First-principles data

* Ru(acac)3 adsorbed on Ru(10-15), acac: acetylacetonate: rev-vdW-DF2 (remark: this method missed its lab check) adsorption energy E_ads (negative = bound) -5.60 eV, reaction energy to form it from solid ruthenium and gaseous CH4, H2O and H2 11.47 eV
* dissociative electron attachment to gas-phase GeH2(SiH3) yielding H⁻ and GeH(SiH3): B2GP-PLYP-D3(BJ)//ωB97X-D3(BJ) (remark: not checked against measurements) Eth (thermochemical, 0 K) 2.02 eV
* O vacancy with added F near the interface of amorphous HfO2 on monolayer WSe2, within non-crystalline HfO2, 2.0 Å from interface no. 1: HSE06+D3(BJ) (remark: one site in one model; shallow levels aren't counted; includes a wider rearrangement of the stack) most stable charge state from VBM to CBM of ML WSe2 1 e
* Au_6 on one layer of hexagonal BN (h-BN), most favorable adsorption geometry found, cluster unreacted with the surface: PBEsol (remark: the same calculation in r2SCAN+rVV10 missed its lab check) cluster binding energy per atom vs. separated adatoms on the surface (positive = bound) 1.92 eV, energy to remove one atom from the cluster as an isolated adatom 3.25 eV, E_f/atom, referenced to the bulk metal 1.41 eV, E_bind per atom, free-atom reference (positive = stable) 2.33 eV, reaction energy for dissociation into adsorbed fragments of 4 and 2 atoms 2.07 eV, reaction energy for dissociation into adsorbed fragments of 3 and 3 atoms 3.48 eV
* gas-phase reaction SnMe(NMe2)3 + H2O → SnMe(NMe2)2(OH) + HNMe2: CCSD(T)//PBE0-D3(BJ) (remark: not checked against measurements; the barrier from the reactants' complex may be much higher) one-step activation enthalpy at 298 K relative to the separated reactants 3.4 kJ/mol
* bare Cu(111), HfCl4 adsorbed on a full inhibitor layer of butanethiol (bound by BuSH → C4H9S* + ½ H2; 6.1 per nm²), 1.48 nm² cell: transition-state theory on optB88-vdW//r2SCAN+rVV10 (remark: not checked against measurements; with estimated vibrations) decadic logarithm of the molecular desorption rate constant in s⁻¹ at 150 °C 12.5
* gas-phase ion-pair formation e⁻ + CuCp(PF3) → CuCp⁺ + PF3⁻ + e⁻: r2SCAN-D4//ωB97X-D3(BJ) (remark: not checked against measurements) Eth (thermochemical, 0 K) 9.90 eV
* Pca2₁ HfO2 with In on 6.25% and Ta on 6.25% of the cation sites, σ = 0, Hf28In2Ta2O64 SQS (one configuration), homogeneous P reversal through Pbcm, O anions traversing the metal planes: r2SCAN+rVV10 (remark: this method missed its lab check; real films switch at far lower fields) Ec (intrinsic, max. path slope, forward) 17.3 MV/cm, ideal coercive field from the steepest point of the switching energy profile, backward 17.1 MV/cm